Calculated properties

Task: estimate the r2SCAN ΔSCF on r2SCAN+rVV10 geometries result for a surface W atom (bonded to 10 W, and to C of the adsorbate; level with the adsorbate-free surface's top heavy atom) beside reacted COS (split into CO (on W) and S (on W)) on pristine W(110) (surface concentration Γ = 0.88 nm⁻²) (remark: its lab check passed, but had no case like this; other products may be lower).
Answer: E_B(W 4f7/2) (E_F = 0, calibrated to one experimental line) 31.20 eV, W 4f7/2 chemical shift referenced to the substrate's own W 4f7/2 line -0.20 eV, W 4f7/2 BE shift from the substrate line (initial-state part only) -0.13 eV and final-state component of the W 4f7/2 CLS (referenced to the substrate line) -0.07 eV